{"formula": "Au3Ga2Y", "sg": "C2/m", "xc": "r2SCAN+SOC", "remark": "doubtful: it includes the strain energy of another functional's geometry", "heat of formation [eV atom⁻¹]": -0.6}